{"compound": "La2Al2SiGeO10", "space_group": "C2", "method": "r²SCAN", "remark": "doubtful: the cell and its end members may not have kept one structure", "ΔE_mix vs. C2/c LaAlGeO5 and C2/c LaAlSiO5 [meV per atom]": 3.044}